Calculated properties

| Crystal | Symmetry | Case | Method | Remark | Result |
|---|---|---|---|---|---|
| Ge-doped cubic BN (F-43m) with 3.12% of the N sites substituted (2.7×10²¹ cm⁻³) | - | periodic array of neutral dopants, at the undoped r2SCAN lattice, site symmetry 3m, no spin-orbit coupling | TASK on r²SCAN geometries | not checked against measurements; another form is close in energy, and other methods may prefer it | percentage contribution of germanium to the conduction band minimum (CBM) 4.1 %; CBM spin splitting (minority − majority) 0.046 eV |
| rhombohedral AlLaO3 | - | Fe dopant on an Al site (FeAl), net spin 5 μB at charge 0 and 4 μB at charge -1 | HSE06 | such values missed their lab check | relaxation energy in charge state 0, from the equilibrium geometry of charge state -1 1.02 eV; HR factor, q = 0, starting at the q = -1 geometry 23; energy of the effective phonon mode at charge 0, 1D configuration coordinate for the 0/-1 transition 37 meV; relaxation energy in charge state -1, from the equilibrium geometry of charge state 0 1.00 eV; HR factor, q = -1, starting at the q = 0 geometry 23; energy of the effective phonon mode at charge -1, 1D configuration coordinate for the 0/-1 transition 36 meV |
| reaction Sc(acac)3(g) + SiCl4(g) → ScSi(s) + 9/2 C2H2(g) + 6 CO(g) + 4 H2(g) + 4 HCl(g) | - | acac: acetylacetonate | optB88-vdW//rev-vdW-DF2 | this method missed its lab check, putting depositions too far uphill | electronic energy change of the reaction, ΔE 27.73 eV; Gibbs free energy of reaction at 200 °C and 1 bar partial pressure of each gas 13.93 eV; Gibbs free energy of reaction at 300 °C and 1 bar partial pressure of each gas 11.49 eV; Gibbs free energy of reaction at 400 °C and 1 bar partial pressure of each gas 9.05 eV |
| Si | - | O–Pt complex (O_i–Pt_Si), in its lowest form at each charge | HSE06 | - | charge-state transition level (0/-) referenced to the VBM 0.95 eV; shift per unit pressure of the (0/-1) defect level measured from the valence band edge, E_T − E_V 4 meV/GPa; linear pressure coefficient of E_CBM − ε(0/-1) -21 meV/GPa |
| the gas-phase protolysis WCl5I + HI → WCl4I2 + HCl | - | - | r²SCAN-D4//ωB97X-D3(BJ) | the same calculation in ωB97M-V missed its lab check on activation energies | enthalpy of activation at 298 K (singlet pathway, from separated reactants) 121.6 kJ/mol |
| cubic O3Sc2 | - | Ti at an interstitial site (Ti_i) | r²SCAN with HSE06 band edges | a lower state may be missing | highest stable charge q 4 e |
| Sb at a Σ = 19 (116)[1-10] symmetric tilt GB in body-centred cubic Mo | - | one solute atom per 0.61 nm² | r2SCAN | only its sign was checked against measurements | Rice-Wang change in work of separation per solute atom, solute at its most stable site on either fracture surface (negative if embrittling) -2.22 eV; areal change in separation energy caused by the solute, for the most favorable site on either fracture surface -0.58 J/m^2 |
| a-InGaZnO4 with 6.9 surface OH sites per nm² | - | band of the symmetric N-C stretch of CH3 bonded to N (one mode per cell) at the reacting site before the step O-H* + O-SiMe2(NMe2)* → (O)2SiMe2* + HNMe2 (earlier: SiMe2(NMe2)2 binds at O-H and loses NMe2 as HNMe2), 1.2 nm² cell | PBEsol | not checked against measurements; one small patch, and a learned potential made the glass | I_IR per cell (E ⊥ surface) 16 km/mol |
| alpha-Al2O3 | R-3c | Y–Cl complex (YAl–ClO), charge +1, atom: Al with 5 O at 1.78 to 2.01 Å and 1 Cl at 2.14 Å, 2.1 Å from the defect | r²SCAN ΔSCF | such values missed their lab check, which had only other elements | Al 2p core-level shift relative to the perfect crystal 0.38 eV; initial-state component of the aluminum 2p XPS chemical shift, referenced to the defect-free host 0.50 eV; final-state relaxation contribution to the Al 2p BE shift from the perfect-lattice value -0.12 eV |
| amorphous In-Ga-Zn-O (In:Ga:Zn = 5:1:3) | - | O atom (bonded to 1 In and 3 Zn; 3.28 Å from the defect) at an O vacancy (charge +2; the missing O was bonded to 2 In and 2 Zn; nearest metals In at 2.1 Å, Zn at 2.2 Å, In at 2.6 Å, Zn at 2.8 Å and In at 3.4 Å) | HSE06 on r²SCAN geometries | such values missed their lab check; a learned potential made the glass | NQCC C_Q for ¹⁷O 2.45 MHz |
| Ru | P6_3/mmc | Si-Cl complex (substitutional Si and off-center substitutional Cl on two Ru sites), 96-site supercell, 3.16 Å apart, on lattice sites 2.65 Å apart, sharing no host neighbours, Cl beside 3 Ru | r2SCAN | this method missed its lab check on indium's pairs in Cu and Ag; may include binding to the vacancy beside Cl; the interaction reaches far, so further shells and periodic images may matter | binding energy E_b (positive values indicate an attractive interaction) 0.316 eV |
| GaN | - | F–Sc complex (F_i–Sc_Ga), net spin 1 μB at charge 0 and 0 μB at charge -1 | DD-r²SCAN | one charge is never the lowest (negative U) | configuration coordinate displacement ΔQ for the 0/-1 transition 5.27 amu^½ Å; maximum atomic displacement between charge states 0 and -1 0.59 Å |
| heterobilayer of antiparallel GaSe-type AlSe stacked on PtSe2 in the AbC AccA configuration | - | sites lettered from the bottom, anions in capitals, strained to a common lattice | optB86b-vdW | not checked against measurements; sensitive to the choice of valence shells | distance from the top atomic plane of the lower layer to the bottom atomic plane of the upper layer 3.100 Å |
| amorphous gallium-zinc oxide (1:2 Ga:Zn) | - | Zn atom (bonded to 4 O; 2.34 Å from the defect) at interstitial H (charge -1; as a hydroxyl; nearest metals Zn at 2.3 Å, Zn at 2.4 Å, Zn at 2.4 Å, Zn at 2.7 Å and Ga at 2.9 Å) | r2SCAN | such values missed their lab check; a learned potential made the glass; it may ionize in a larger cell; metals trap two of the electrons, and in HSE06 such forms are almost never as stable as charge +1; includes a lasting rearrangement of the glass | ⁶⁷Zn quadrupolar coupling constant C_Q 19.2 MHz; EFG tensor asymmetry 0.57 |
| bare Ge(100), with buckled dimers (p(2×2)) | - | reaction MgCp2 → Mg(C5H5)* + C5H5* (dissociative adsorption), 1.28 nm² cell | transition-state theory on HSE06-D3(BJ)//r²SCAN+rVV10 | r2SCAN+rVV10 missed its lab check on barriers | log₁₀ of the first-order rate constant for crossing the barrier from an intermediate, in s⁻¹, at 100 °C 6.4; log₁₀ of the first-order rate constant for crossing the barrier from an intermediate, in s⁻¹, at 200 °C 7.9; log₁₀ of the first-order rate constant for crossing the barrier from an intermediate, in s⁻¹, at 300 °C 8.8; log₁₀ of the first-order rate constant for crossing the barrier from an intermediate, in s⁻¹, at 400 °C 9.5 |
| amorphous In-Ga oxide (In:Ga = 1:1) | - | O atom (bonded to 1 In and 2 Ga at 1.90 to 2.13 Å), defect-free, quenched sample 8 | r2SCAN | such values missed their lab check; a learned potential made the glass | NQCC C_Q for ¹⁷O 4.28 MHz; EFG tensor asymmetry 0.53 |